First-principles data

- Si(100) 2×1 with both atoms of every dimer bearing one Cl, etch step (*Si)2SiCl2 + Cl2(g) → (*Si)SiCl3 + *SiCl (Cl2 breaking the Si-Si back bond; once the site has reacted with 1 Cl2), 1.18 nm^2 surface supercell: r2SCAN+rVV10 (remark: includes the strain of a crowded layer) change in zero-point energy from the adsorbed state to the transition state 0.00 eV, zero-point vibrational energy correction to the TS energy, with separated reactants as the zero of energy 0.01 eV, ZPE contribution to the adsorption energy of the unreacted adsorbed state 0.01 eV, ZPE correction to the reaction energy (separated reactants → product) 0.05 eV
- vacancy of Se beside a vacancy of Se in free-standing monolayer PdSe2 (pentagonal): dielectric-dependent range-separated hybrid r2SCAN (remark: such values missed their lab check) ε(0/+) − E$_v$ 0.74 eV, donor ionization energy (0/+) 2.06 eV, (+1/0) transition level referenced to vacuum -5.56 eV, acceptor ionization energy (-/0) 1.96 eV, E$_c$ − ε(-/0) 0.84 eV, (0/-1) transition level referenced to vacuum -4.33 eV